When Sr3CaO4 (Pm-3m) is calculated with PBEsol, the VRH shear modulus G is 63.42 GPa, the E_VRH is 156.5 GPa, the highest zone-center phonon frequency of the computed cell is 338.0 1/cm, the ΔE_mix vs. Fm-3m SrO and Fm-3m CaO is 34.89 meV/atom, the Voigt-Reuss-Hill Poisson ratio ν_VRH is 0.234 and the longitudinal sound velocity vl (polycrystalline) is 6.228 km s⁻¹.